Simulation summary

DFT-r2SCAN gives a neutral vacant Ca site (Va$_\text{Ca}$) in Ca$_{2}$AuGa [P4/mmm] (periodic cell with 32 atoms) a mean outward shift of the defect site's first shell of neighbours of -0.180 Å and a largest shift of a host atom of 1.715 Å. DFT-r2SCAN gives a neutral vacant Al site (Va$_\text{Al}$) (site 3 of 4) in CaMg$_{3}$Al$_{8}$ [P3m1] (periodic cell with 36 atoms) a mean outward shift of the defect site's first shell of neighbours of -0.021 Å and a largest shift of a host atom of 0.121 Å. DFT-r2SCAN gives a neutral Au vacancy (next to 4 Au, 6 Mn and 2 Pd) in Mn2PdAu3 [Cmmm] (36-atom cell) a mean outward shift of the defect site's first shell of neighbours of -0.050 Å and a largest shift of a host atom of 0.115 Å. DFT-r2SCAN predicts that a V_{Fe}⁰ center in FeMoO4 [F-43m] (24-atom cell) has a mean outward shift of the defect site's first shell of neighbours of 0.129 Å and a largest shift of a host atom of 0.129 Å. DFT-HSE06 gives a neutral vacant C site (Va$_\text{C}$) (next to 4 Si) in SiC [Amm2] (periodic cell with 48 atoms) a mean outward shift of the defect site's first shell of neighbours of -0.070 Å and a largest shift of a host atom of 0.256 Å. DFT-r2SCAN gives a neutral K vacancy (9-fold site) in K3LiIrO4 [C2/c] (36-atom cell) a mean outward shift of the defect site's first shell of neighbours of 0.088 Å and a largest shift of a host atom of 0.310 Å. DFT-r2SCAN predicts that a neutral vacant Nb site (Va$_\text{Nb}$) in Nb$_{6}$RuAu [Pm$\bar{3}$] (periodic cell with 32 atoms) has a mean outward shift of the defect site's first shell of neighbours of -0.023 Å and a largest shift of a host atom of 0.160 Å. DFT-r2SCAN gives a neutral Se antisite on the Al site (Se$_\text{Al}$) (site 1 of 2) in ZnAl$_{2}$SeTe$_{3}$ [P1] (periodic cell with 35 atoms) a mean outward shift of the defect site's first shell of neighbours of 0.267 Å and a largest shift of a host atom of 0.335 Å. DFT-r2SCAN predicts that a neutral Si antisite on the Al site (Si$_\text{Al}$) in Zr$_{3}$CuAl$_{3}$Si$_{2}$ [P31m] (periodic cell with 54 atoms) has a mean outward shift of the defect site's first shell of neighbours of -0.016 Å and a largest shift of a host atom of 0.047 Å. DFT-r2SCAN gives a neutral vacant Sb site (Va$_\text{Sb}$) in Ca$_{2}$MgSbBi [Cmc2$_{1}$] (periodic cell with 30 atoms) a mean outward shift of the defect site's first shell of neighbours of -0.018 Å and a largest shift of a host atom of 0.443 Å. DFT-r2SCAN predicts that a neutral Mg vacancy (next to 8 Mg) in Mg5Sc3 [I4/mmm] (32-atom cell) has a mean outward shift of the defect site's first shell of neighbours of -0.176 Å and a largest shift of a host atom of 0.194 Å. DFT-r2SCAN gives a neutral vacant Nb site (Va$_\text{Nb}$) in VTa$_{2}$NbC$_{4}$ [I$\bar{4}$m2] (periodic cell with 32 atoms) a mean outward shift of the defect site's first shell of neighbours of -0.004 Å and a largest shift of a host atom of 0.186 Å. DFT-PBEsol predicts that a neutral Sb antisite on the Se site (Sb$_\text{Se}$) in Sb$_{2}$SeTe$_{2}$ [Pnma] (periodic cell with 40 atoms) has a mean outward shift of the defect site's first shell of neighbours of 0.081 Å and a largest shift of a host atom of 0.171 Å. DFT-r2SCAN gives a neutral vacant Ba site (Va$_\text{Ba}$) (site 1 of 2) in Ba$_{2}$IrO$_{6}$ [P6$_{3}$mc] (periodic cell with 54 atoms) a mean outward shift of the defect site's first shell of neighbours of 0.100 Å and a largest shift of a host atom of 0.165 Å. DFT-r2SCAN gives a neutral Ti-on-Ir antisite in TiIrCuAl6 [P4mm] (36-atom cell) a mean outward shift of the defect site's first shell of neighbours of 0.019 Å and a largest shift of a host atom of 0.085 Å. DFT-r2SCAN predicts that a neutral Ge vacancy in La3CoGa3Ge2 [P31m] (27-atom cell) has a mean outward shift of the defect site's first shell of neighbours of -0.017 Å and a largest shift of a host atom of 0.097 Å. DFT-HSE06 gives a neutral Se-on-Pb antisite (site 2 of 2) in Pb6SSe3Te2 [C2/m] (36-atom cell) a mean outward shift of the defect site's first shell of neighbours of 0.047 Å and a largest shift of a host atom of 0.426 Å. DFT-r2SCAN predicts that a neutral Sc antisite on the Al site (Sc$_\text{Al}$) in Sc$_{3}$PtGa$_{2}$Al$_{3}$ [P$\bar{6}$2m] (periodic cell with 27 atoms) has a mean outward shift of the defect site's first shell of neighbours of 0.044 Å and a largest shift of a host atom of 0.053 Å. DFT-r2SCAN gives a neutral vacant Ir site (Va$_\text{Ir}$) in La$_{4}$IrSe$_{2}$S [P2/m] (periodic cell with 32 atoms) a mean outward shift of the defect site's first shell of neighbours of 0.118 Å and a largest shift of a host atom of 0.144 Å. DFT-r2SCAN gives a neutral Al antisite on the Ga site (Al$_\text{Ga}$) in Ti$_{2}$Rh$_{2}$Ni$_{2}$GaAl [P$\bar{4}$m2] (periodic cell with 32 atoms) a mean outward shift of the defect site's first shell of neighbours of -0.019 Å and a largest shift of a host atom of 0.027 Å. DFT-r2SCAN predicts that a neutral Ge vacancy (site 2 of 6) in Sn2SiGe3 [P1] (24-atom cell) has a mean outward shift of the defect site's first shell of neighbours of -0.522 Å and a largest shift of a host atom of 1.888 Å. DFT-r2SCAN predicts that a neutral vacant Bi site (Va$_\text{Bi}$) in TiPd$_{6}$Bi [P4/mmm] (periodic cell with 32 atoms) has a mean outward shift of the defect site's first shell of neighbours of -0.060 Å and a largest shift of a host atom of 0.108 Å. DFT-r2SCAN predicts that a neutral vacant K site (Va$_\text{K}$) (next to 2 F and 4 H) in K$_{4}$H$_{3}$F [I4/mmm] (periodic cell with 32 atoms) has a mean outward shift of the defect site's first shell of neighbours of 0.185 Å and a largest shift of a host atom of 0.230 Å. DFT-r2SCAN gives a neutral Ni antisite on the Al site (Ni$_\text{Al}$) (site 4 of 7) in Rh$_{3}$CoNi$_{3}$Al$_{7}$ [P1] (periodic cell with 28 atoms) a mean outward shift of the defect site's first shell of neighbours of -0.013 Å and a largest shift of a host atom of 0.066 Å. rVV10 gives a neutral Sn vacancy (site 3 of 4) in VSn4S5Se5 [P3m1] (45-atom cell) a mean outward shift of the defect site's first shell of neighbours of -0.152 Å and a largest shift of a host atom of 0.180 Å. DFT-r2SCAN predicts that a neutral Ni antisite on the Fe site (Ni$_\text{Fe}$) in CrFeNi$_{6}$ [P4/mmm] (periodic cell with 32 atoms) has a mean outward shift of the defect site's first shell of neighbours of -0.004 Å and a largest shift of a host atom of 0.006 Å. DFT-r2SCAN predicts that a neutral vacant Ru site (Va$_\text{Ru}$) (8-fold site) in WRu$_{5}$Si$_{4}$ [P4/mmm] (periodic cell with 40 atoms) has a mean outward shift of the defect site's first shell of neighbours of -0.030 Å and a largest shift of a host atom of 0.037 Å. DFT-r2SCAN predicts that neutral v_Al (site 4 of 4) in Al4GaInAs6 [P3m1, No. 156] (48-atom cell) has a mean outward shift of the defect site's first shell of neighbours of -0.076 Å and a largest shift of a host atom of 0.108 Å. DFT-r2SCAN predicts that a neutral Te antisite on the Se site (Te$_\text{Se}$) in Pb$_{3}$SnSeTe$_{3}$ [Pmm2] (periodic cell with 32 atoms) has a mean outward shift of the defect site's first shell of neighbours of 0.083 Å and a largest shift of a host atom of 0.177 Å. DFT-r2SCAN predicts that a neutral vacant Ba site (Va$_\text{Ba}$) (site 2 of 2) in Ba$_{8}$Sb$_{5}$Te [I$\bar{4}$] (periodic cell with 28 atoms) has a mean outward shift of the defect site's first shell of neighbours of -0.025 Å and a largest shift of a host atom of 0.502 Å. DFT-r2SCAN gives a neutral Mn antisite on the Ni site (Mn$_\text{Ni}$) in MnNiF$_{6}$ [R$\bar{3}$] (periodic cell with 32 atoms) a mean outward shift of the defect site's first shell of neighbours of -0.009 Å and a largest shift of a host atom of 0.034 Å. DFT-HSE06 predicts that a neutral vacant O site (Va$_\text{O}$) (site 6 of 6) in SnTaNbO$_{6}$ [Cm] (periodic cell with 27 atoms) has a mean outward shift of the defect site's first shell of neighbours of -0.155 Å and a largest shift of a host atom of 0.943 Å.